Calculated properties

1. scandium zirconium nitride ScZr3N5 (Cmcm, no. 63), without spin polarization: DFT (r2SCAN) volume 12.1 Å³ per atom
2. GaSiSb (Pm, no. 6): r2SCAN+rVV10 volume 25.7 Å³ per atom
3. zirconium chromium germanide ZrCrGe (Pnma, no. 62): DFT (r2SCAN) volume 17.2 Å³ per atom
4. Cr-Ir-Ag compound CrIr2Ag (C2/m, no. 12): DFT (r2SCAN) volume 14.5 Å³ per atom